- LiCu₂O₂ (Pnma, #62): r2SCAN m_e*[010] 1.3 m_0
- K₂PaNbO₆ (P4mm, #99): r2SCAN electron effective mass in the ab plane 2.8 m_0, electron effective mass along the c axis 38 m_0
- KCm(NH₂)₄ (C2/c, #15): r2SCAN m_e*[010] 0.44 m_0, m_e* (2° from [100]) 0.47 m_0, effective electron mass at 2° to the ab-plane normal 0.49 m_0
- In₂HfF₆ (C2/m, #12): r²SCAN+rVV10 m_e* (9° from [100]) 0.90 m_0, effective electron mass at 9° to the ab-plane normal 1.5 m_0, m_e*[010] 4.8 m_0
- pseudo-hollandite TlCr₅Se₈: r2SCAN electron effective mass at 18° from the normal to the bc plane 0.96 m_0, m_e*[010] 1.1 m_0, electron effective mass at 18° from the c axis 4.2 m_0
- CaPbSe₂ (P4/mmm, #123): r²SCAN+rVV10 electron effective mass in the ab plane 0.12 m_0, electron effective mass along the c axis 0.66 m_0
- Pb₄ZrTi₃O₁₂ (I4mm, #107): r2SCAN electron effective mass in the ab plane 0.72 m_0
- Li₂MgBr₄ (Cmmm, #65): r2SCAN electron effective mass along the c axis 0.31 m_0, m_e*[010] 0.35 m_0, effective mass of electrons along the crystallographic a axis 0.36 m_0
- Nb₂Se₉ (P1̄, #2): r²SCAN+rVV10 m_e* (11° from [100]) 0.61 m_0, effective electron mass at 12° to the b* axis 2.4 m_0, effective electron mass at 4° to the ab-plane normal 5.0 m_0
- CsRaSiO₃(OH) (P2₁, #4): r2SCAN m_e* (2° from [100]) 0.38 m_0, m_e*[010] 0.42 m_0, effective electron mass at 2° to the ab-plane normal 0.47 m_0
- K₂Tl₃PuO₆ (C2/m, #12): r2SCAN m_e*[010] 2.6 m_0, m_e* (5° from [100]) 4.5 m_0, effective electron mass at 5° to the ab-plane normal 6.1 m_0
- C12H5Cl5 (P-1): r²SCAN+rVV10 m_e* at 5° from [11̄1̄] 1.1 m_0, m_e* (23° from [100]) 4.6 m_0, m_e* at 26° from b 19 m_0